Simulation summary

DFT (LDA) predicts that a neutral H interstitial in InGaN2 (Pc) (32-atom cell, from the pure elements) (remark: doubtful: it includes the strain energy of another functional's geometry) has a formation enthalpy of 1.07 eV.
DFT-PBEsol gives a neutral nitrogen-on-phosphorus antisite defect (site 1 of 2) in monoclinic Al<sub>6</sub>AsN<sub>3</sub>P<sub>2</sub> (Pm, No. 6) (supercell size: 24 atoms, reference: pure elements) a formation enthalpy of -0.78 eV.
DFT (LDA) gives a neutral barium vacancy in tetragonal BBaPRu<sub>2</sub> (I4mm, No. 107) (supercell size: 25 atoms, reference: pure elements) (remark: doubtful: it includes the strain energy of another functional's geometry) a formation enthalpy of 3.69 eV.
r2SCAN+SOC predicts that a neutral copper interstitial defect in trigonal HgSeTe<sub>2</sub>Zn<sub>2</sub> (P3m1, No. 156) (supercell size: 36 atoms, reference: pure elements) (remark: doubtful) has a formation enthalpy of 1.62 eV.